Simulation summary

Formula; System; Method; Remark; Infrared intensity I⊥ (per cell, field perpendicular to the surface plane) [km/mol]
amorphous SiO2 with 4.1 OH/nm²; band of the wag of CH2 bonded to two C (one mode per cell) at the reacting site before the step O-H* + O-Si(nPr)Cl2* → (O)2Si(nPr)Cl* + HCl (earlier: Si(nPr)Cl3 binds at O-H and loses Cl as HCl), 1.5 nm² supercell; PBEsol; "not checked against measurements; one small patch, and a learned potential made the glass"; 0.1